Calculated properties

[HSEsol] Ca2HfZrO6 in No. 225, in the unit cell of Pb2HfZrO6: calculated bandgap energy = 4.9 eV
[PBE] Ni2PCl in P-4m2, +0.8% biaxial strain in the (110) plane: E(ε) − E(0) = 0.587 meV/atom, average in-plane stress (tensile positive) = 0.791 GPa